DFT results

According to PET-MAD-S 1.6 (machine-learned potential), Li2AgNaH8N4 (C2) (remark: doubtful: the cell and its end members may not have kept one structure) has an energy relative to the composition-weighted average of NaLiH4N2 and AgLiH4N2 in their Fdd2 forms of 2.347 meV/atom.